r²SCAN gives Sr4Zr3TiO12 (space group No. 2) a mean on site force constant (Sr) of 103 N/m, a mean on site force constant (Zr) of 365 N/m, a mean on site force constant (Ti) of 286 N/m and a mean on site force constant (O) of 168 N/m.
r²SCAN predicts that Eu2H3Cl (space group No. 164) has a mean on site force constant (Eu) of 94 N/m, a mean on site force constant (H) of 46 N/m and a mean on site force constant (Cl) of 47 N/m.
r²SCAN predicts that La2H4S (space group No. 166) has a mean on site force constant (La) of 164 N/m, a mean on site force constant (H) of 49 N/m and a mean on site force constant (S) of 93 N/m.
r²SCAN gives YBi2O4Br (space group No. 123) a mean on site force constant (Y) of 186 N/m, a mean on site force constant (Bi) of 216 N/m, a mean on site force constant (O) of 155 N/m and a mean on site force constant (Br) of 36 N/m.
r²SCAN gives Sr4Ti3IrO12 (space group No. 83) a mean on site force constant (Sr) of 96 N/m, a mean on site force constant (Ti) of 301 N/m, a mean on site force constant (Ir) of 638 N/m and a mean on site force constant (O) of 186 N/m.
r2SCAN+rVV10 gives K2PtCl6-type Rb2TiCl6 a mean on site force constant (Rb) of 24 N/m, a mean on site force constant (Ti) of 208 N/m and a mean on site force constant (Cl) of 75 N/m.
r2SCAN+U+rVV10 predicts that WF5 (space group C2/c) has a mean on site force constant (W) of 777 N/m and a mean on site force constant (F) of 166 N/m.
r2SCAN+U gives MnGa2MoO6 (space group No. 15) a mean on site force constant (Mn) of 138 N/m, a mean on site force constant (Ga) of 348 N/m, a mean on site force constant (Mo) of 434 N/m and a mean on site force constant (O) of 227 N/m.